Computed values

1. TlScCdF<sub>6</sub> in P312, No. 149: hybrid DFT (HSE06) volume 19.2 Å³/atom
2. Ag<sub>3</sub>AsS<sub>2</sub>Te<sub>2</sub> in C2, No. 5: DFT (r2SCAN) computed band gap 0.56 eV
3. Sc2S in P4/nmm, +0.75% biaxial strain in the (100) plane: DFT-PBEsol volume 20.2 Å³/atom
4. Ga<sub>4</sub>Al<sub>3</sub>Sb<sub>4</sub>As<sub>3</sub> in R3m, No. 160: hybrid DFT (HSE06) computed smallest direct gap 0.327 eV, hole mass (harmonic mean over directions) 0.155 m_e
5. CaYPt<sub>2</sub> in P4/mmm, No. 123, +1.5% uniaxial strain along [001], other dimensions held: hybrid DFT (HSE06) computed band gap 0.00 eV
6. Be<sub>4</sub>Se<sub>3</sub>O in P-43m, No. 215: SevenNet-0 (machine-learned potential) lowest optical phonon at the zone centre (negative if imaginary) 61.43 cm⁻¹
7. AgIn<sub>2</sub>Sn in Cm, No. 8: DFT-PBEsol volume 23.3 Å³/atom
8. CoPt3O6 in Cmmm, at 8 GPa: AM05+U+SOC (remark: not the ground state) computed band gap 0.33 eV